Task: estimate the DFT-PBEsol result for the (11-20) surface plane of AsGaInSb [P3m1] (8.6 Å thick film).
Answer: electron affinity χ 3.9 eV

Q: What does HISS give for an isolated sheet of BiSbTe3 [Pmn2_1] (2 monolayers)?
A: The electron affinity χ is 4.1 eV.